DFT results

| crystal | space group | case | functional | remark | surface energy [J/m2] |
|---|---|---|---|---|---|
| InNi2La (11-20) | R-3m, rhombohedral | d_slab = 11.1 Å | BLYP | doubtful: it includes the strain energy of another functional's geometry | 0.90 |
| Ga2Ta3N (001) | P4_132, cubic | d_slab = 3.5 Å | PBEsol | - | 2.60 |
| CoIr3 (100) | Imm2, orthorhombic | d_slab = 8.1 Å | PBEsol | - | 3.31 |
| W4V5Nb (101) | P4/mmm, tetragonal | d_slab = 12.0 Å | N12 | doubtful: it includes the strain energy of another functional's geometry | 3.34 |
| HfBeSi (11-20) | P6_3/mmc, hexagonal | d_slab = 5.5 Å | PET-MAD-S 1.6 (machine-learned potential) | - | 2.33 |
| Na2CsH2F (010) | Immm, orthorhombic | d_slab = 9.2 Å | PET-MAD-S 1.6 (machine-learned potential) | - | 0.29 |
| BaN3Cl (010) | P2_1/m, monoclinic | d_slab = 4.4 Å | PBEsol | - | 0.27 |
| Sn2Al3RhLa3 (10-10) | P-62m, hexagonal | d_slab = 12.9 Å | rev-vdW-DF2 | doubtful: it includes the strain energy of another functional's geometry | 0.95 |
| PdNa2Se2 (100) | Cmc2_1, orthorhombic | d_slab = 5.5 Å | SCAN+rVV10 | doubtful: it includes the strain energy of another functional's geometry | 0.98 |
| CaCu2GeSe4 | I-42m | (100) surface, 15.2 Å film | PET-MAD-S 1.6 (machine-learned potential) | - | 0.65 |
| lithium chloride (LiCl) | P4_2/mnm, tetragonal | (001)-oriented surface, d_slab = 11.8 Å | LDA | doubtful: it includes the strain energy of another functional's geometry | 0.31 |
| HgCd2S3 (010) | Cmc2_1, orthorhombic | d_slab = 10.8 Å | SevenNet-0+D3(BJ) (machine-learned potential) | - | 0.45 |